First-principles data

Tl3SiTe3 [P-1] was studied in r2SCAN, where its cell volume per atom equals 35.1 Å³/atom.

Within r2SCAN with the gap of HSE06, with independent particles, tribarium silicate (Ba3SiO5) [I4/mcm, #140] is found to have a largest principal static electronic refractive index n(0) of 1.85 and an oscillator energy in the single-oscillator model of refractive index dispersion of 10.7 eV.

Within r2SCAN, Ta5GeB2 [I4/mcm, #140] is found to have a r.m.s. velocity on the Fermi surface of 4.76 10⁵ m/s, a Drude plasma frequency for E ∥ a of 3.58 eV, a plasma frequency along the b axis of 3.58 eV and a c-axis plasma energy ħω_p of 3.49 eV.

Ca2MnSbO6 [P21/m] was studied in r2SCAN+U (remark: without scattering by spins), where its κph,a (300 K, r2SCAN+U BTE) equals 4.45 W m-1 K-1, its κ_lat,b (300 K, BTE, r²SCAN+U) equals 5.58 W m-1 K-1, its c-axis lattice thermal conductivity at 300 K from the Boltzmann transport equation with r2SCAN+U equals 4.39 W m-1 K-1, its lattice thermal conductivity along the most conductive direction at 300 K (BTE, r2SCAN+U) equals 5.58 W m-1 K-1 and its orientation-averaged κph at 300 K with all elements monoisotopic (Boltzmann transport, r2SCAN with a Hubbard U correction) equals 4.85 W m-1 K-1.